Simulation summary

According to DFT (PBEsol), a Sb-on-Fe substitution in CsCl-type FeSi (1 of 16 replaced) has an energy of substitution of 7.7 eV. According to hybrid DFT (HSE06), a Sr-on-Ba substitution (site 1 of 2) in 6H-BaRuO3 (space group P6_3/mmc, #194) (1 of 6 replaced) has a N(E) within ~0.4 eV of EF of 0.343 states/eV per atom. At the PBEsol+DMFT level, a neutral O vacancy in Ta2VO6 (space group P-31m, #162) (supercell of 27 atoms) shows a max. long-lived d moment (PM state) of 2.985 μB and a largest instantaneous d-shell moment m_inst of 3.065 μB. According to DFT (r2SCAN), the PbSnS2 (010) surface (space group C2/m, #12) (8.2 Å slab) has an average nearest-neighbor distance of 2.644 angstrom, a film thickness measured between the outermost atomic centers of 6.508 angstrom and a smallest interatomic separation of 2.581 angstrom. At the TASK level, a Fe-on-Ge substitution in post-perovskite MgGeO3 (space group Cmcm, #63) (1 of 6 replaced) shows a net spin magnetisation per cell of 4 μB and a largest local magnetic moment (spin contribution) of 3.625 μB. At the DFT (r2SCAN) level, a neutral Pt-on-Rh antisite in YScRhPt (space group P4mm) (32-atom cell, from the pure elements) shows a formation energy E_f of -0.6 eV. According to DD-RSH-CAM, a neutral In vacancy in FrInO2 (space group I-42d, #122) (supercell of 32 atoms) (remark: doubtful: the k-mesh, or the interpolation on it, may be too coarse) has a theoretical electronic gap between occupied and empty levels of 1.018 eV. According to hybrid DFT (HSE06), La2Fe3 (space group P-3m1, #164) (remark: doubtful: it includes the strain energy of another functional's geometry) has an E_f of 0.4 eV per atom. According to r2SCAN+D3(BJ), a sheet of VSnS4 (space group P2/c, #13) (1L nanosheet) has an ionisation energy of 6.4 eV. At the DFT (r2SCAN) level, a Hg-on-In substitution in Ta7In (space group Cmmm, #65) (Hg doping level: 25%) shows a unit-cell edge length a of 6.590 angstrom, a unit cell dimension b of 13.10 angstrom, a unit-cell edge length c of 3.401 angstrom, an average distance from the dopant site to its 14 nearest neighbors of 3.113 angstrom and a volume change per atom of -0.358 %. At the DFT-LDA level, the Sn4PSe3 (100) surface (space group I4/mmm, #139) (11.6 Å slab) shows an electron work function of 4.6 eV. According to DFT (r2SCAN), a Sn-on-Ga substitution (site 1 of 2) in SrGa4O7 (space group C2/c, #15) (1 of 8 replaced) has a unit-cell edge length a of 13.80 angstrom, a unit cell dimension b of 9.478 angstrom, a unit-cell edge length c of 5.732 angstrom, an average distance from the dopant site to its 4 nearest neighbors of 2.070 angstrom and a volume change per atom of 3.509 %.